Simulation summary

Q: What does r2SCAN give for orthorhombic RhTiSi [No. 62]?
A: The permittivity at 633 nm (ε1) is 2.5 and the permittivity at 633 nm (ε2) is 26.

Q: What does r2SCAN give for rhombohedral Pt3La2Ca2 [No. 166]?
A: The permittivity at 633 nm (ε1) is -1.0 and the permittivity at 633 nm (ε2) is 8.0.

Task: estimate the r2SCAN result for tetragonal Ag3CuSc2 [No. 99].
Answer: permittivity at 633 nm (ε1) 4.6 and permittivity at 633 nm (ε2) 18

Task: estimate the r2SCAN+rVV10 result for tetragonal Bi5In2Ba2 [No. 123].
Answer: permittivity at 633 nm (ε1) -9.5 and permittivity at 633 nm (ε2) 19

Q: What does r2SCAN+rVV10 give for La2SI2 [R-3m]?
A: The permittivity at 633 nm (ε1) is 4.1 and the permittivity at 633 nm (ε2) is 6.0.

Task: estimate the r2SCAN result for orthorhombic Al3Zn3Zr2 [No. 47].
Answer: permittivity at 633 nm (ε1) 9.7 and permittivity at 633 nm (ε2) 18

Q: What does r2SCAN give for BC8 Si?
A: The permittivity at 633 nm (ε1) is 25 and the permittivity at 633 nm (ε2) is 4.3.

Task: estimate the r2SCAN result for Sr2PdGa3 [Pmm2].
Answer: permittivity at 633 nm (ε1) -5.8 and permittivity at 633 nm (ε2) 14

Task: estimate the r2SCAN result for tetragonal RhLaPO [No. 129].
Answer: permittivity at 633 nm (ε1) 11 and permittivity at 633 nm (ε2) 5.8

Task: estimate the r2SCAN result for tetragonal Ir2TiZrLa [No. 119].
Answer: permittivity at 633 nm (ε1) -3.2 and permittivity at 633 nm (ε2) 20

Q: What does r2SCAN give for CaPd3Si2 [Imma]?
A: The permittivity at 633 nm (ε1) is 2.2 and the permittivity at 633 nm (ε2) is 10.

Q: What does r2SCAN give for tetragonal GaAg12Mg3 [No. 123]?
A: The permittivity at 633 nm (ε1) is -15 and the permittivity at 633 nm (ε2) is 3.7.

Q: What does r2SCAN give for rhombohedral Pu2AsS [No. 166]?
A: The permittivity at 633 nm (ε1) is 2.4 and the permittivity at 633 nm (ε2) is 8.5.

Q: What does r2SCAN give for tetragonal Co2LaB2N [No. 139]?
A: The permittivity at 633 nm (ε1) is 2.6 and the permittivity at 633 nm (ε2) is 21.

Q: What does r2SCAN give for Sc3Zn3Ga2 [Cmcm]?
A: The permittivity at 633 nm (ε1) is -4.5 and the permittivity at 633 nm (ε2) is 15.

Q: What does r2SCAN give for tetragonal Zn5Pd4Mg [No. 123]?
A: The permittivity at 633 nm (ε1) is -14 and the permittivity at 633 nm (ε2) is 12.